DFT results

## rutile TiO2 with 2 Al_Ti and 1 V_O per 8-f.u. cell, film orientation: (101), biaxial strain: +2%, configuration: lowest-energy found, space group: P1, axes: ideal rutile, single domain, T: 0 K, strain fixed
DFT-LDA results
remark: the same calculation in r2SCAN+rVV10 missed its lab check; r2SCAN+rVV10 missed a lab check of how strain shifts anatase's soft mode; undoped rutile TiO2 comes out much too soft
through-thickness polarization induced by a 1 MV/cm field (polarity with the stronger response): 5.45 μC/cm²
out-of-plane energy storage density at 1 MV/cm (softer polarity): 2.71 J/cm³

## rutile TiO2 with 1 Al for Ti and 1 F for O in 8 formula units, lowest arrangement found, (101) film clamped to the lattice of SnO2, space group P1, the ideal rutile cell's axes, single domain at 0 K and fixed strain
DFT-LDA results
remark: the same calculation in r2SCAN+rVV10 missed its lab check; for one orientation of the dopants; the cell is polar, so this may be a frozen ferroelectric's response; r2SCAN+rVV10 missed a lab check of how strain shifts anatase's soft mode; undoped rutile TiO2 comes out much too soft
through-thickness polarization induced by a 1 MV/cm field (polarity with the stronger response): 8.23 μC/cm²
out-of-plane energy storage density at 1 MV/cm (softer polarity): 4.19 J/cm³

## rutile TiO2 with 1 Al for Ti and 1 F for O in 8 formula units, lowest arrangement found, (110) film at +2% biaxial strain, space group P1, the ideal rutile cell's axes a ≤ b, single domain at 0 K and fixed strain
DFT (PBEsol) results
remark: the same calculation in r2SCAN+rVV10 missed its lab check; the cell is polar, so this may be a frozen ferroelectric's response; r2SCAN+rVV10 missed a lab check of how strain shifts anatase's soft mode; undoped rutile TiO2 comes out much too soft
through-thickness polarization induced by a 1 MV/cm field (polarity with the stronger response): 9.05 μC/cm²
out-of-plane energy storage density at 1 MV/cm (softer polarity): 4.86 J/cm³

## (Al, Ta) co-doped rutile TiO2 with 1 Al and 1 Ta on Ti sites in 8 formula units, configuration: lowest energy found, film: (110) pseudomorphic on RuO2, space group: Cm, axes: ideal rutile with a ≤ b, single domain, 0 K, fixed strain
DFT (PBEsol) results
remark: the same calculation in r2SCAN+rVV10 missed its lab check; for one orientation of the dopants; the field probably drives it into or near another form; the cell is polar, so this may be a frozen ferroelectric's response; r2SCAN+rVV10 missed a lab check of how strain shifts anatase's soft mode; undoped rutile TiO2 comes out much too soft
through-thickness polarization induced by a 1 MV/cm field (polarity with the stronger response): 26.29 μC/cm²
out-of-plane energy storage density at 1 MV/cm (softer polarity): 13.03 J/cm³

## SrTiO3 with the perovskite structure, (110) film at -2% biaxial strain, space group Imm2, pseudocubic axes a ≤ b, single domain at 0 K and fixed strain
DFT (PBEsol) results
remark: the same calculation in r2SCAN+rVV10 missed its lab check; functionals disagree on whether it's polar; seems to include a switch that may be irreversible; the cell is polar, so this may be a frozen ferroelectric's response; r2SCAN+rVV10 missed a lab check of how strain shifts anatase's soft mode; omits the quantum motion that keeps real SrTiO3 non-polar
through-thickness polarization induced by a 1 MV/cm field (polarity with the stronger response): 35.27 μC/cm²
out-of-plane energy storage density at 1 MV/cm (softer polarity): 4.88 J/cm³

## rutile TiO2, (111) film clamped to the lattice of SnO2, space group Cc, the ideal rutile cell's axes a ≤ b, single domain at 0 K and fixed strain
DFT (PBEsol) results
remark: the same calculation in r2SCAN+rVV10 missed its lab check; the cell is polar, so this may be a frozen ferroelectric's response; r2SCAN+rVV10 missed a lab check of how strain shifts anatase's soft mode; undoped rutile TiO2 comes out much too soft
through-thickness polarization induced by a 1 MV/cm field (polarity with the stronger response): 12.19 μC/cm²
out-of-plane energy storage density at 1 MV/cm (softer polarity): 6.53 J/cm³

## rutile TiO2 with 2 La_Ti and 1 V_O per 8-f.u. cell, -2% biaxially strained (110) film, most favorable arrangement found, P1 structure, a ≤ b in the ideal rutile setting, single-domain fixed-strain response at 0 K
DFT-LDA results
remark: the same calculation in r2SCAN+rVV10 missed its lab check; the rutile cell is probably only metastable; the rutile cell is partly reconstructed; for one orientation of the dopants; r2SCAN+rVV10 missed a lab check of how strain shifts anatase's soft mode; undoped rutile TiO2 comes out much too soft
through-thickness polarization induced by a 1 MV/cm field (polarity with the stronger response): 1.10 μC/cm²
out-of-plane energy storage density at 1 MV/cm (softer polarity): 0.55 J/cm³

## rutile TiO2 with 2 Al_Ti and 1 V_O per 16-f.u. cell, lowest arrangement found, (101) film at 0% biaxial strain, space group Fmm2, the ideal rutile cell's axes, single domain at 0 K and fixed strain
DFT-LDA results
remark: the same calculation in r2SCAN+rVV10 missed its lab check; functionals give different space groups; for one orientation of the dopants; the cell is polar, so this may be a frozen ferroelectric's response; r2SCAN+rVV10 missed a lab check of how strain shifts anatase's soft mode; undoped rutile TiO2 comes out much too soft
through-thickness polarization induced by a 1 MV/cm field (polarity with the stronger response): 15.54 μC/cm²
out-of-plane energy storage density at 1 MV/cm (softer polarity): 6.13 J/cm³

## perovskite BaTiO3, (111) film at -2% biaxial strain, space group R3m, pseudocubic axes a ≤ b ≤ c, single domain at 0 K and fixed strain
r²SCAN+rVV10 with PBEsol's Born charges and ε∞ results
remark: this method missed its lab check; the cell is polar, so this may be a frozen ferroelectric's response; r2SCAN+rVV10 missed a lab check of how strain shifts anatase's soft mode
through-thickness polarization induced by a 1 MV/cm field (polarity with the stronger response): 4.39 μC/cm²
out-of-plane energy storage density at 1 MV/cm (softer polarity): 2.31 J/cm³